CuNb2Te4 in C2/m was studied in r²SCAN, where its states at Fermi level with spin-orbit coupling equals 0.50 per eV per atom.